DFT results

NiAl7 (Fm-3m), Sn substituting for Al (next to 12 Al), 1 in 28 by r²SCAN -> DOS near EF (about ±0.4 eV) 0.399 states/eV per atom
Sr₂CuO₂ClI (I4mm) by BEEF-vdW -> DOS near EF (about ±0.4 eV) 0.167 states/eV per atom
Ag₃Al (C2/m) by LDA -> DOS near EF (about ±0.4 eV) 0.281 states/eV per atom
SrMo8C9 (R3m), close pair by r2SCAN-L -> DOS near EF (about ±0.4 eV) 0.392 states/eV per atom
Si5C (P2/m), Ga substituting for Si (site 3 of 5), 1 in 20 by r2SCAN+SOC -> DOS near EF (about ±0.4 eV) 0.144 states/eV per atom
Fe₃NiGa₁₂ (Amm2) by GGA-PBEsol -> DOS near EF (about ±0.4 eV) 0.344 states/eV per atom, spin polarization near the Fermi level 4.22 %, highest spin magnetic moment among all atomic sites 0.418 Bohr magnetons, ΔH_mix relative to NiGa₃ (P42/mnm) and FeGa₃ (P42/mnm) -0.219 meV atom⁻¹
Sc₅SiS₄ (I4/m) by MS-B86bl -> DOS near EF (about ±0.4 eV) 0.411 states/eV per atom
CaFe₄Al₈ (C2/m), neutral Al vacancy defect (14-fold site), 26-atom simulation cell by GGA-PBEsol -> DOS near EF (about ±0.4 eV) 0.653 states/eV per atom, spin polarization near the Fermi level -28.25 %, total spin magnetic moment of the cell 10.99 Bohr magnetons, highest spin magnetic moment among all atomic sites 1.562 Bohr magnetons
ScZrRu2 (Fm-3m), neutral Zr-on-Ru antisite, 32-atom cell by GGA-PBEsol (remark: doubtful: the average over energy may be far from the value at the Fermi level itself, and can even change the other way) -> DOS near EF (about ±0.4 eV) 0.556 states/eV per atom
HfZrTi₂C₂N₂ (C2/m) by r²SCAN -> DOS near EF (about ±0.4 eV) 0.319 states/eV per atom, ΔH_mix relative to HfTi₃C₂N₂ (R3̄m) and HfZr₃C₂N₂ (R3̄m) 39.65 meV atom⁻¹
Pt₂Ag (P2₁/m) by HISS+SOC -> DOS near EF (about ±0.4 eV) 0.579 states/eV per atom
Hf2ZnC (R-3m), neutral Hf vacancy, 28-atom cell by HSE -> DOS near EF (about ±0.4 eV) 0.334 states/eV per atom
Co₃Sn₇ (Im3̄m), neutral Co vacancy defect, 40-atom simulation cell by HSE -> DOS near EF (about ±0.4 eV) 0.364 states/eV per atom
YbRh₂Si₂ (I4/mmm), neutral Rh vacancy defect, 25-atom simulation cell by HSE (remark: doubtful) -> DOS near EF (about ±0.4 eV) 0.353 states/eV per atom
Zr₄PN₂ (Cmcm), neutral P vacancy defect, 28-atom simulation cell by GGA-PBEsol -> DOS near EF (about ±0.4 eV) 0.487 states/eV per atom
ScTaAl₄ (F4̄3m), neutral antisite Sc on the Al sublattice, 24-atom simulation cell by GGA-PBEsol -> DOS near EF (about ±0.4 eV) 0.455 states/eV per atom
Hf₆VCN₆ (I4/mmm), W incorporated on the Hf sublattice (site 3 of 3), 16.7% W doping by optB88-vdW -> DOS near EF (about ±0.4 eV) 0.445 states/eV per atom
Sc₃InS (Pm3̄m), neutral Sc vacancy defect, 40-atom simulation cell by HSE -> DOS near EF (about ±0.4 eV) 0.444 states/eV per atom
Mo₂V₂S₇Se (P3m1) by rVV10 -> DOS near EF (about ±0.4 eV) 0.249 states/eV per atom, spin polarization near the Fermi level -34.81 %, highest spin magnetic moment among all atomic sites 0.785 Bohr magnetons
NbW₄CN₄ (P3m1), P incorporated on the N sublattice (site 3 of 4), 8.33% P doping by r²SCAN -> DOS near EF (about ±0.4 eV) 0.388 states/eV per atom
W by HSE -> DOS near EF (about ±0.4 eV) 0.330 states/eV per atom, Hill shear modulus 173.7 GPa, Young's modulus E in the Hill approximation 443.8 GPa, stiffness matrix element C11 584.8 GPa, stiffness matrix element C12 205.5 GPa, stiffness matrix element C44 163.9 GPa; vs lab value: shear modulus 150 GPa, Young's modulus 400 GPa (wire), C11 501 GPa (cubic, single crystal, 293 K), C12 199 GPa (single crystal, 298 K), C44 152.7 GPa (single crystal, 293 K, ultrasonic)
Mo3Ru (Pm-3n), Cu substituting for Ru, 1 in 8 by HISS -> DOS near EF (about ±0.4 eV) 0.753 states/eV per atom
Co₂ZrSi₂ (I4/mmm), As incorporated on the Si sublattice, 1 out of 10 by LDA -> DOS near EF (about ±0.4 eV) 0.620 states/eV per atom
ZrRhZnIn (F4̄3m), neutral Zn vacancy defect, 32-atom simulation cell by AM05 -> DOS near EF (about ±0.4 eV) 0.518 states/eV per atom
InAlTe₃ (R3m), Pb incorporated on the Al sublattice, 1 out of 7 by HSE12 (remark: doubtful: the result may have an error that comes from the set-up or the analysis) -> DOS near EF (about ±0.4 eV) 0.263 states/eV per atom
Sr2Au3Zn4Sn (P-4m2) by TM -> DOS near EF (about ±0.4 eV) 0.432 states/eV per atom
Ru₂B₃ (P6₃/mmc), Pd incorporated on the Ru sublattice, 25% Pd doping by vdW-DF3-opt2 -> DOS near EF (about ±0.4 eV) 0.310 states/eV per atom
Ba2GaBi5 (I4mm), Al substituting for Ga, 1 in 4 by optB88-vdW (remark: doubtful) -> DOS near EF (about ±0.4 eV) 0.518 states/eV per atom
Rh₂ZnSn₄ (R3̄m) by LDA -> DOS near EF (about ±0.4 eV) 0.451 states/eV per atom
MgPd₂Ga (P6₃/mmc), Al incorporated on the Ga sublattice, 1 out of 8 by GGA-PBEsol -> DOS near EF (about ±0.4 eV) 0.397 states/eV per atom
IrRhNi₂ (I4̄m2) by BEEF-vdW -> DOS near EF (about ±0.4 eV) 1.494 states/eV per atom
Fe₅PtPd₄ (P4/mmm), Li incorporated on the Pd sublattice (site 1 of 2), 25% Li doping by HSE -> DOS near EF (about ±0.4 eV) 0.452 states/eV per atom, spin polarization near the Fermi level -52.06 %, total spin magnetic moment of the cell 17.65 Bohr magnetons, highest spin magnetic moment among all atomic sites 3.507 Bohr magnetons